Calculated properties

- Re(0001)/HfC(110): r2SCAN+rVV10 work of separation 4.97 J/m², work of adhesion (at most twice the metal's surface energy) 4.97 J/m², contact angle 56.5 degrees, spacing 1.74 Å
- film of BiInO3(100) (Pna2_1) on AgAlSe2(110) (I-42d): r2SCAN+rVV10 work of separation 1.27 J/m², shortest distance across 1.75 Å, interface dipole -0.707 eV
- P42/mnm NiF2(101) on R-3m MgB9N(0001): r2SCAN+rVV10 work of separation 1.34 J/m², shortest distance across 1.60 Å, interface dipole 1.28 eV
- film of Ir(111) (Fm-3m) on W(100) (Im-3m), fit 4: r2SCAN+rVV10 work of separation 6.11 J/m², shortest distance across 2.55 Å, contact potential 1.21 eV
- Pnma MoO3(100) on P-4m2 Ga2AsP(100) [zincblende (110)]: r2SCAN+rVV10 work of separation 0.483 J/m², shortest distance across 1.98 Å, interface dipole 1.15 eV
- film of AuI(001) (P4_2/ncm) on AgAlO2(10-10) (P6_3/mmc): r2SCAN+rVV10 work of separation 0.301 J/m², shortest distance across 3.01 Å, interface dipole -0.171 eV
- film of WC(10-10) (P-6m2) on In2O3(110) (Ia-3): r2SCAN+rVV10 (remark: this method failed a lab check: work of separation) work of separation 1.82 J/m²
- Rh(001)/rutile-type SiO2(110): r2SCAN+rVV10 (remark: this method failed a lab check: a work of adhesion's change between two substrates) work of separation 1.32 J/m², work of adhesion (at most twice the metal's surface energy) 1.32 J/m², contact angle 125 degrees
- film of ZnO(11-20) (P6_3mc) on MgTiO3(01-12) (R-3): r2SCAN+rVV10 work of separation 2.36 J/m², shortest distance across 1.94 Å, interface dipole 0.161 eV
- film of BaO(100) (Fm-3m) on CsBr(110) (Pm-3m), fit 2: r2SCAN+rVV10 work of separation 0.302 J/m², shortest distance across 3.21 Å, interface dipole 0.136 eV
- film of KMgF3(100) (Pm-3m) on KN3(112) (I4/mcm): r2SCAN+rVV10 work of separation 0.568 J/m², shortest distance across 2.19 Å, interface dipole 0.968 eV
- film of LaPt2(100) (Fd-3m) on NaCl(100) (Fm-3m): r2SCAN+rVV10 (remark: this method failed a lab check: work of separation) work of separation 0.632 J/m²
- film of Cu3VSe4(110) (P-43m) on Si3N4(10-10) (P6_3/m): r2SCAN+rVV10 work of separation 1.17 J/m², shortest distance across 2.01 Å, interface dipole -1.13 eV
- film of Na2Se(110) (Fm-3m) on Ca3SnO(110) (Pm-3m), fit 2: r2SCAN+rVV10 work of separation 0.755 J/m², shortest distance across 2.40 Å, interface dipole 0.314 eV
- film of BaNb4O6(001) (P4/mmm) on CuAl(11-2) (C2/m), fit 3: r2SCAN+rVV10 work of separation 1.43 J/m², shortest distance across 1.89 Å, contact potential -1.11 eV
- film of YSi2(10-11) (P6/mmm) on 4H SiC(11-20): r2SCAN+rVV10 (remark: this method failed a lab check: work of separation) work of separation 2.09 J/m²
- film of RuP2(101) (Pnnm) on FeP2(101) (Pnnm): r2SCAN+rVV10 work of separation 4.01 J/m², shortest distance across 2.24 Å, interface dipole 0.256 eV
- film of TaN(10-11) (P-62m) on BeSe(110) (F-43m): r2SCAN+rVV10 (remark: this method failed a lab check: work of separation) work of separation 1.04 J/m²
- F-43m AlSb(110) on C2/m Y2Si2O7(110): r2SCAN+rVV10 work of separation 0.700 J/m², shortest distance across 1.84 Å, interface dipole 1.30 eV
- film of LiBr(100) (Fm-3m) on ZnO(11-20) (P6_3mc): r2SCAN+rVV10 work of separation 1.25 J/m², shortest distance across 1.89 Å, interface dipole -0.0693 eV
- film of CuInSe2(101) (I-42d) on RbNdO2(10-14) (R-3m): r2SCAN+rVV10 work of separation 0.496 J/m², shortest distance across 2.05 Å, interface dipole 1.69 eV
- film of NaCl(110) (Fm-3m) on RbPrSe2(10-14) (R-3m), fit 3: r2SCAN+rVV10 work of separation 0.348 J/m², shortest distance across 2.94 Å, interface dipole -0.199 eV
- Li(110) on Ti-ended Ti3SiC2(0001) (312 MAX structure): r2SCAN+rVV10 work of separation 2.20 J/m², work of adhesion (at most twice the metal's surface energy) 1.10 J/m², contact angle 0 degrees, spacing 2.65 Å
- film of TiN(100) (Fm-3m) on HfO2(100) (P4_2/nmc): r2SCAN+rVV10 (remark: this method failed a lab check: work of separation) work of separation 1.46 J/m²
- film of Ta(100) (Im-3m) on InF3(11-20) (R-3c): r2SCAN+rVV10 (remark: this method failed a lab check: work of separation) work of separation 2.91 J/m²
- film of PtSe2(0001) (P-3m1) on KLaTe2(0001) (R-3m), fit 2: r2SCAN+rVV10 (remark: this method failed a lab check: work of separation) work of separation 0.260 J/m²
- film of Au(111) (Fm-3m) on NaErS2(0001) (R-3m): r2SCAN+rVV10 (remark: this method failed a lab check: work of separation) work of separation 0.498 J/m²
- Fm-3m BaO(100) on Ibam Na3AgO2(001): r2SCAN+rVV10 work of separation 0.805 J/m², shortest distance across 2.22 Å, interface dipole 0.818 eV
- film of Al(100) (Fm-3m) on Ir2Si(001) (Pnma): r2SCAN+rVV10 work of separation 3.94 J/m², shortest distance across 2.39 Å, contact potential -0.848 eV
- film of TaS2(0001) (P6_3/mmc) on NbN(10-12) (P-6m2), fit 3: r2SCAN+rVV10 work of separation 2.83 J/m², shortest distance across 2.43 Å, contact potential 2.13 eV
- NiAl(110) on ZrO2(−111) (baddeleyite structure): r2SCAN+rVV10 (remark: this method failed a lab check: a work of adhesion's change between two substrates) work of separation 1.02 J/m², work of adhesion (at most twice the metal's surface energy) 1.02 J/m², contact angle 119 degrees
- Pm-3m FeCo(110) on Fm-3m Fe3Si(110), fit 2: r2SCAN+rVV10 work of separation 5.00 J/m², shortest distance across 2.41 Å, contact potential 0.252 eV